DFT results

Task: estimate the r²SCAN+rVV10//rev-vdW-DF2 result for the reaction Ni(tmeda)* → Ni* + tmeda* on Al-terminated NiAl(100) (tmeda: tetramethylethylenediamine) (remark: this method puts whole depositions too far uphill).
Answer: ΔE of reaction with adsorbates at infinite separation 0.38 eV

Q: What does r²SCAN give for Al diffusion along the coincidence interface of Cu(111) with Al-terminated wurtzite AlN(0001) (domain-matched at 13:9 surface unit cells, 13.9° twist, AlN carrying strains of -2.2% and -2.2%) (remark: this method missed its lab check; an idealized interface)?
A: The segregation energy relative to the most stable site in bulk Cu (negative = favourable) is 0.01 eV.

Q: What does r²SCAN on HSE06 geometries give for Fe on Si's site in 3C-SiC [F-43m] (3C polytype, charge +2, spin 1, about Td symmetry, nucleus: Fe with 4 C at 1.91 Å, part of the defect and with the most spin) (remark: transition-metal guests' couplings missed their lab check; may be spin-contaminated; the orbital term is left out, and may be large)?
A: The ⁵⁷Fe isotropic HFC constant is -2.80 MHz and the anisotropic ⁵⁷Fe hyperfine coupling constant b (A∥ = a + 2b) is 0.00 MHz.

Task: estimate the r²SCAN+rVV10 result for a 6-layer stack of MoS2 in AbA BcB AbA BcB CaC BcB stacking (sites lettered from the bottom, anions in capitals).
Answer: lattice constant set equal to that of the freestanding monolayer 3.171 Å, electrostatic potential jump from the vacuum below to the vacuum above -56.5 mV and out-of-plane 2D polarisation (positive upwards) -0.500 pC/m

Q: What does r²SCAN+rVV10 give for Fe_i in 1T-HfS2?
A: The Fe–S nearest-neighbour bond length for charge +3 is 2.47 Å, the Fe–S nearest-neighbour bond length for charge +2 is 2.51 Å, the Fe–S nearest-neighbour bond length for charge +1 is 2.52 Å and the Fe–S nearest-neighbour bond length for charge 0 is 2.24 Å.

Task: estimate the PBEsol on r²SCAN geometries result for Rh_i in HfN [Fm-3m] (remark: not checked against measurements; it pushes an atom of N off its site).
Answer: solution energy of Rh relative to bulk Rh 8.57 eV

Q: What does PBE0-D3(BJ)//ωB97X-D3(BJ) give for the gas-phase abstraction AlH(CH3)2 + Br → AlH(CH2)(CH3) + HBr (remark: the same calculation in ωB97M-V missed its lab check on activation energies; the saddle lies below the separated products)?
A: The enthalpy barrier at 298 K with respect to the free reactants on the doublet potential energy surface is 16.6 kJ mol⁻¹.

Q: What does r²SCAN give for an O atom (bonded to 1 In, 1 Ga and 1 Zn; 3.65 Å from the defect) at an O vacancy (charge +2; the missing O was bonded to 1 In and 1 Ga; nearest metals In at 2.3 Å, Zn at 2.9 Å, Ga at 3.1 Å, In at 3.2 Å and In at 3.3 Å) in amorphous InGaZnO4 (cooled at 3 K/ps) (remark: not checked against measurements; a learned potential made the glass; includes a lasting rearrangement of the glass; without the cell's charged background, about 0.2 eV higher per unit of positive charge; with the core hole its sign may differ)?
A: The initial-state O 1s core-level binding energy shift relative to the O average in the defect-free film is 0.38 eV and the ΔE_B(O 1s, initial state) with respect to the same site in the defect-free cell is 0.26 eV.